First-principles data

| Crystal | Functional | Remark | Energy of reaction with all species adsorbed separately [eV] |
|---|---|---|---|
| the reaction (MeCp)* → cyclo[C(CH2)CHCHCHCH]* + H* on Ru(0001) | rev-vdW-DF2 | not checked against measurements | -0.59 |
| reaction Mo(EtCp)2* + O* → Mo(EtCp)* + cyclo[C(CH2CH3)(O)CHCHCHCH]* on Mo(110) | RPBE//rev-vdW-DF2 | this method puts whole depositions too far uphill | 1.75 |